Simulation summary

When diffusion of the Al self-interstitial along the coincidence interface of IrAl(110) with Ta-terminated WC-type TaN(0001) (lattices matched 9:16 by surface cells, in-plane rotation 5.9°, TaN lattice strained to fit by -0.4% and -4.2%) is calculated with RPBE (remark: the same calculation in r2SCAN missed its lab check; an idealized interface), the E_seg relative to the same defect in bulk IrAl (negative = bound) is -3.68 eV.
We ran PBEsol on diffusion of the interstitial H along the Σ5 (310)[001] symmetric tilt grain boundary in CsCl-type IrAl (remark: not checked against measurements) and found that its E_seg relative to the same defect in bulk IrAl (negative = bound) is -1.53 eV.